Within RPBE at r²SCAN's lattice, a sulfur atom occupying an oxygen lattice site neighboring a vacant oxygen site in ZnO (charge state 0, Cs symmetry) is found to have a mean distance from S to 4 Zn neighbours (for the defect's S) of 2.250 Å.